First-principles data

Within r²SCAN+U shifted to the HSE06 gap, CaInVF6 [P312] is found to have a n(E ⊥ c) at 589 nm of 1.60 and an index of refraction along c at a wavelength of 589 nm of 1.58.
Within r²SCAN + SOC, BaLa₂O₄ [#63] is found to have a spin splitting of the valence band of 0.00 meV, a VB spin-splitting coefficient α of 0.00 eV Å, a conduction-band spin splitting of 0.00 meV and a spin-splitting coefficient α for conduction electrons of 0.00 eV Å.
Within r²SCAN+rVV10 shifted to the HSE06 gap, C₆H₅BKN₃ [#2] is found to have a RI at 589 nm (27° from the c axis) of 1.56, an index of refraction at 29° to the a-axis for a wavelength of 589 nm of 1.57 and a n(589 nm) at 18° from the b axis of 1.70.
Within r2SCAN, Au₃GaSb [#11] is found to have an interband imaginary permittivity ε″ at 3 eV of 9.5 and an interband imaginary permittivity ε″ at 5 eV of 5.5.
CaRhPdGe₂ [#119] was studied in r2SCAN, where its spectral position of the reflectivity minimum equals 430 nm and its reflectance at the local minimum of the reflection spectrum equals 36 %.
CoNi₂Zn₈ [#71] was studied in r2SCAN, where its magnetization M equals 0.00 μB per atom.
Within r2SCAN, CaNiGeSi [#63] is found to have a magnitude of the Ni quadrupole coupling constant of 5.81 MHz, a highest Ni NQR frequency of 3.17 MHz, a Vzz(Ge) of 4.34 ×10²¹ V/m², a (Vxx − Vyy)/Vzz at the Ge site of 0.58, a magnitude of the Ge quadrupole coupling constant of 20.5 MHz and a highest Ge NQR frequency of 3.33 MHz.
Within r2SCAN, Sr₂Pd₄Zn₃In [#115] is found to have a formation energy of -0.61 eV per atom.
CsBiGeCl6 [P312] was studied in HSE06, where its computed smallest direct gap equals 4.07 eV, its bandgap calculated with spin–orbit coupling (SOC) equals 3.21 eV and its computed lowest direct bandgap including spin-orbit interaction equals 3.23 eV.
Li2Ag4P6O18·2H2O [P-1] was studied in r2SCAN, where its hole eff. mass (15° from c) equals 6.6 m₀ and its hole effective mass mh* at 20° from the b* axis equals 16 m₀.
ZnSiO3 [Ibam] was studied in r²SCAN + SOC, where its r²SCAN energy gap with spin-orbit interaction equals 4.33 eV.
Within r²SCAN+U, CsFe(CO₃)₂ [#148] is found to have a me* of 7.40 m₀.